Ba3OS2 [P-3m1], P-3m1 order with 17% unlike pairs by r²SCAN+D3(BJ)-ATM -> energy relative to the P-3m1 order with 33% unlike pairs -1.147 meV/atom
Al3SbAs2 [P-3m1], P-3m1 order with 17% unlike pairs by TPSS (remark: doubtful: it includes the strain energy of another functional's geometry) -> energy relative to the P-3m1 order with 33% unlike pairs 7.019 meV/atom